Calculated properties

We ran hybrid DFT (HSE06) on LaAsSb (P4/nmm) and found that its theoretical band gap is 0.0 eV.

When RbInI4O12 (C2) (+1% biaxial strain in the (001) plane) is calculated with GLLB-SC, the theoretical band gap is 5.3 eV.